DFT results

formula; symmetry; system; functional; remark; result
FeAsI; Pmn21; -; PBE; -; hole effective mass (harmonic mean over directions) 0.919 m₀
HfWO5; I4mm; -; LDA; doubtful; hole effective mass (harmonic mean over directions) 1.569 m₀
W4SSe7; P3m1; -3% uniaxial strain along [11-20]; GFN1-xTB (tight binding); -; "hole effective mass (harmonic mean over directions) 0.992 m₀; total energy per atom referenced to zero strain 10.39 meV/atom; σ_uniaxial (tensile > 0) -6.250 GPa"
manganite (HMnO2); -; under 4 GPa; MS2; -; "hole effective mass (harmonic mean over directions) 3.136 m₀; max. atomic spin moment ms 3.526 μ_B"
CsRbCd2F6; Fm-3m; uniaxially strained by +2% along [111]; mBJ; doubtful; hole effective mass (harmonic mean over directions) 1.264 m₀
NaLiTaNbO6; C2; -1.5% uniaxial strain along [001]; PBE; -; "hole effective mass (harmonic mean over directions) 1.957 m₀; total energy per atom referenced to zero strain 1.138 meV/atom; σ_uniaxial (tensile > 0) -1.487 GPa"
In3AlP3As; P3m1; uniaxially strained by -0.75% along [0001]; LDA; -; hole effective mass (harmonic mean over directions) 0.131 m₀
Zn3SSe2; P3m1; -; PBEsol; -; hole effective mass (harmonic mean over directions) 0.259 m₀
AuBiSSe; R3m; at 3 GPa; PBEsol; doubtful; hole effective mass (harmonic mean over directions) 0.529 m₀
CsKNb2O6; P4/mmm; -; r²SCAN; doubtful; hole effective mass (harmonic mean over directions) 1.013 m₀
cotunnite hafnium dioxide; -; under 3 GPa; PBEsol; -; hole effective mass (harmonic mean over directions) 0.999 m₀
Li2BiSbO6; R3; under biaxial strain of +0.8% in the (0001) plane; PBEsol; doubtful; hole effective mass (harmonic mean over directions) 3.374 m₀
BaSrHf2O6; P4/mmm; uniaxially strained by +2% along [110]; LDA; doubtful: the cells may differ in a second way, such as a distortion that only some of them made, so their differences needn't come from the stated change; hole effective mass (harmonic mean over directions) 1.242 m₀
CuV2O6 (copper metavanadate); C2/m; -; BLYP; doubtful; hole effective mass (harmonic mean over directions) 1.990 m₀
h-BN; P63/mmc; -; LDA; doubtful; hole effective mass (harmonic mean over directions) 0.909 m₀
KVSO6; P212121; +1.8% shear strain between [100] and [010]; LDA; -; "hole effective mass (harmonic mean over directions) 9.113 m₀; total energy per atom referenced to zero strain 0.213 meV/atom; shear stress 0.280 GPa"
Na2TiMoO6; R3; under biaxial strain of +1.5% in the (0001) plane; PBEsol; doubtful; hole effective mass (harmonic mean over directions) 2.478 m₀
ScBPAs; R3m; -; BLYP; -; hole effective mass (harmonic mean over directions) 0.565 m₀
InNbO4; P-4m2; at 6 GPa; PBE; -; hole effective mass (harmonic mean over directions) 1.488 m₀
Zn6SSe5; Cm; -; LDA; -; hole effective mass (harmonic mean over directions) 0.273 m₀
Al4PSb3; Pmm2; under biaxial strain of -1% in the (001) plane; r²SCAN; -; hole effective mass (harmonic mean over directions) 0.311 m₀
rock-salt calcium selenide; -; -; revPBE; -; hole effective mass (harmonic mean over directions) 0.424 m₀
CdBiO2Cl; P21/m; -; PBE+D3(BJ); doubtful; hole effective mass (harmonic mean over directions) 2.250 m₀
In3Al2GaSe4Te2; -; 2D form, uniaxially strained by +3% along a shortest lattice vector, transverse dimensions unchanged; PBE+D4; doubtful; hole effective mass (harmonic mean over directions) 4.742 m₀
ZrNBr (zirconium nitride bromide); -; 2D form; PBEsol; -; hole effective mass (harmonic mean over directions) 1.593 m₀
NaLi5P2; P3m1; -; LDA; doubtful; hole effective mass (harmonic mean over directions) 0.613 m₀
CuPt-type InGaP2; -; under biaxial strain of +1.5% in the (0001) plane; PBEsol; -; "hole effective mass (harmonic mean over directions) 0.163 m₀; total energy per atom referenced to zero strain 4.714 meV/atom; mean in-plane normal stress in the tension-positive convention 2.227 GPa"
Be3ZnO4; Amm2; -; PBE+U; -; hole effective mass (harmonic mean over directions) 1.329 m₀
CdSnO2; P4/nmm; at 1 GPa; LDA; -; hole effective mass (harmonic mean over directions) 0.830 m₀
quartz-type germanium oxide; -; under biaxial strain of +2% in the (0001) plane; PBEsol; doubtful; hole effective mass (harmonic mean over directions) 3.896 m₀
HfZrTi2O8; C222; under biaxial strain of -1% in the (100) plane; r²SCAN; doubtful; hole effective mass (harmonic mean over directions) 2.486 m₀
PbSnCl4; P4/nmm; -; rVV10; doubtful; hole effective mass (harmonic mean over directions) 1.327 m₀